Compound & Symmetry & System & Theory & Remark & Result \\
\hline
cubic Mg$_{4}$SnSiO$_{8}$ & F$\bar{4}$3m & neutral Sn-on-Mg antisite defect (SnMg), 28 atoms per supercell & DFT (r2SCAN) & - & avg. 1NN radial relaxation around the defect (+ outward, − inward) 0.162 Å; largest displacement of a host atom 0.468 Å \\
AgLiTcCl6 & R3 & Ni substituting for Li, 1 in 4 & DFT-PBEsol & doubtful: the cells may be in different spin or electronic states, so their differences needn't come from the stated change & density of states within about 0.4 eV of the Fermi energy 0.207 states/eV per atom; DOS spin polarization near E$_{F}$ -21.62 %; total spin moment per cell 3.084 Bohr magnetons; maximum local spin moment 1.779 Bohr magnetons \\